* AgAl₄GaS₈ (No. 111): r2SCAN meta-GGA rms displacement of Ag along c at 298 K 0.118 Å, u_rms of Ag perpendicular to c at 298 K 0.173 Å, rms displacement of Ga along c at 298 K 0.092 Å, u_rms of Ga perpendicular to c at 298 K 0.097 Å, rms displacement of Al along c at 298 K 0.103 Å, u_rms of Al perpendicular to c at 298 K 0.093 Å
* F₆Na₂Sn (No. 136): r2SCAN meta-GGA average frequency weighted by the Na partial VDOS 201 1/cm, average frequency weighted by the Sn partial VDOS 217 1/cm, average frequency weighted by the F partial VDOS 292 1/cm
* A15 AuZr₃: r2SCAN meta-GGA phonon energy ħω below which 50% of the resistivity ρ(77 K) arises 13 meV
* defect chalcopyrite HgGa2S4 (I-4): r2SCAN meta-GGA vibrational contribution to the free energy at 50 K 38 meV atom⁻¹, vibrational contribution to the free energy at 100 K 33 meV atom⁻¹, vibrational contribution to the free energy at 200 K 15 meV atom⁻¹, vibrational contribution to the free energy at 298 K -14 meV atom⁻¹, vibrational contribution to the free energy at 600 K -142 meV atom⁻¹, vibrational contribution to the free energy at 1000 K -372 meV atom⁻¹